Simulation summary

We ran HSE06 ΔSCF on r²SCAN+rVV10 geometries on an In atom (in C4H10InO3; bonded to O and C, and to 2 O of the surface) of the adsorbed product of the step O-InEt2* + O3 → O-InEt(OOOEt)* (earlier: InEt3 binds at O-H and loses Et as C2H6) on α-cristobalite SiO2(101) with 4.9 single silanols per nm² (coverage 0.61 per nm²) (remark: its lab check passed, but had no case like this; its calibration, in a metal, may not carry over; the product may have lower forms) and found that its E_B(In 3d5/2) (adsorbate-free surface E_vac = 0, calibrated to one experimental line) is 450.99 eV. When a surface In atom (bonded to 5 O, and to Cl of the adsorbate; 0.9 Å below the adsorbate-free surface's top heavy atom; one of 2 alike) beside reacted Cl2 (split into Cl (on O) and Cl (on In)) on bare bixbyite In2O3(111) (coverage 0.56 per nm²) is calculated with PBEsol ΔSCF on r²SCAN+rVV10 geometries (remark: its lab check passed, but had no case like this; its calibration, in a metal, may not carry over; other products may be lower), the E_B(In 3d5/2) (adsorbate-free surface E_vac = 0, calibrated to one experimental line) is 449.51 eV.